First-principles data

We ran PET-MAD-S 1.6 (machine-learned potential) on SnCd4Se5 (I-4, no. 82) (+3% biaxial strain in the (001) plane, other dimensions held) and found that its energy relative to the unstrained cell is 15.03 meV/atom and its mean in-plane stress, positive in tension is 2.444 GPa.